Task: estimate the ωB97M-V/SMD//B3LYP-D4 with 12 explicit outer waters and a learned potential's vibrations result for the aqueous conversion of [Bi(C2O4)2(H2O)4]⁻ (dodecahedral, singlet, ligand bound by 4 carboxyl O) to [Bi(C2O4)2(H2O)2]⁻ (pentagonal pyramidal, singlet, ligand bound by 4 carboxyl O) (balanced by liquid water; ligand, in any protonation state: oxalate) (remark: not checked against measurements; unsure by about 10 kJ/mol).
Answer: standard Gibbs free energy change at 25 °C 8.0 kJ/mol

Task: estimate the r²SCAN-D4/SMD//B3LYP-D4 with no outer waters result for the aqueous conversion of [Co(NO3)(OH)(H2O)4]⁺ (octahedral, singlet, ligand bound by 1 O) to [Co(NO3)(OH)(H2O)3]⁺ (octahedral, quintet, ligand bound by 2 O) (balanced by liquid water; ligand, in any protonation state: nitrate) (remark: not checked against measurements; a closed shell was kept, though an open one is lower).
Answer: standard Gibbs free energy change at 25 °C -5.0 kJ/mol

Q: What does r²SCAN-D4/SMD//B3LYP-D4 with no outer waters give for the aqueous conversion of [WO(C2H4NO2)(OH)2(H2O)] (distorted octahedral, doublet, ligand bound by 1 amine N and 1 carboxyl O) to [WO(C2H4NO2)(OH)2] (square pyramidal, doublet, ligand bound by 1 amine N and 1 carboxyl O) (balanced by liquid water; ligand, in any protonation state: glycinate) (remark: not checked against measurements)?
A: The standard Gibbs free energy change at 25 °C is -2.8 kJ/mol.

Task: estimate the ωB97M-V/SMD//B3LYP-D4 with 12 explicit outer waters and a learned potential's vibrations result for the aqueous conversion of [Ga(C3H4N2)2(OH)(H2O)3]²⁺ (octahedral, singlet, ligand bound by 2 ring N, protonated at ring N ×2) to [Ga(C3H4N2)2(OH)(H2O)2]²⁺ (trigonal bipyramidal, singlet, ligand bound by 2 ring N, protonated at ring N ×2) (balanced by liquid water; ligand, in any protonation state: imidazole) (remark: not checked against measurements; unsure by about 10 kJ/mol).
Answer: standard Gibbs free energy change at 25 °C 16.0 kJ/mol